orthorhombic V4Mo3Tc intermetallic (Pmmm), (112) slab
functional: r²SCAN
work function Φ: 4.23 eV

MgNiIr (Imma), neutral Mg vacancy, Mg-rich
functional: GGA-PBEsol
E_form: 2.78 eV